With r2SCAN+D3(BJ), we obtain for a two-dimensional crystal of In2 S1 Sb2 Te5 a calculated electronic band gap of 0.78 eV.
With MACE-MPA-0 (machine-learned potential), we obtain for InSbO2Te2 (space group Cmmm) a lowest optical phonon frequency at Γ (imaginary shown as negative) of -60.34 cm-1.
Calculations on Cd1 S2 Se1 Te1 Zn3 (space group Cm) (biaxially strained by +0.5% in the (001) plane) with PET-OMAD-S (machine-learned potential) yield an elastic strain energy of 0.332 meV atom⁻¹ and an average in-plane stress (σ_xx + σ_yy)/2 (tensile > 0) of 0.472 GPa.
With MACE-MPA-0 (machine-learned potential), we obtain for Cu3 Ir1 (space group Pmm2) a formation energy of 0.09 eV/atom.